DFT results

Crystal	Space group	Case	Theory	Remark	Isotropic HFCC for lanthanum-139 [MHz]	Axial component T of the ¹³⁹La A-tensor (A∥ = a_iso + 2T) [MHz]
monoclinic ZrO2	P21/c	La-for-Zr substitution, charge +2, spin 3/2, about C1 symmetry, nucleus: La with 7 O at 2.35 to 2.42 Å, part of the defect, 4.33 Å from the atom with the most spin	DFT-HSE06	a lower, rearranged state exists; the isotropic part lacks core polarization	64.3	-9.31
hexagonal La2O3	P-3m1	oxygen divacancy (Va_O–Va_O), charge -2, spin 1, on the O site with 6 La at a mean 2.73 Å and the O site with 4 La at a mean 2.39 Å, about Cs symmetry, nucleus: La with 7 O at 2.32 to 2.74 Å, 6.64 Å from the atom with the most spin, mean of 2 alike	PBEsol on HSE06 geometries	hardly checked against measurements for such a metal; the orbital term is left out, and may be large; the isotropic part lacks core polarization	9.81	-0.19
baddeleyite-type HfO2	-	vacancy-La pair (Va_O–La_Hf), charge +2, spin 1/2, on the O site with 3 Hf at a mean 2.08 Å, about C1 symmetry, nucleus: La with 8 O at 2.22 to 3.26 Å, part of the defect, 3.26 Å from the atom with the most spin	DD-PBE0 on HSE06 geometries	the isotropic part lacks core polarization	-7.93	0.84
monoclinic HfZrO4	Pc	La-for-Zr substitution, polar orthorhombic phase, Hf and Zr in alternate (001) planes, charge +1, spin 1, about C1 symmetry, nucleus: La with 8 O at 2.29 to 3.00 Å, part of the defect, 4.72 Å from the atom with the most spin	DFT-HSE06	a lower, rearranged state exists; the defect's images may have set the spin's place; the isotropic part lacks core polarization	68.7	21.9
α-Al2O3	R-3c	La-for-Al substitution, charge +2, spin 1, about C1 symmetry, nucleus: La with 10 O at 2.13 to 3.02 Å, part of the defect, 4.14 Å from the atom with the most spin	PBEsol on HSE06 geometries	the isotropic part lacks core polarization	9.92	21.0